[DFT (r2SCAN)] WZrO5 in I4mm: density = 4.297 g/cm³, average distance from each atom to its closest neighbor = 1.873 Å, cell length a = 5.318 Å, unit-cell edge length c = 9.704 Å, average of the 5 shortest interatomic distances from the Zr site = 2.028 Å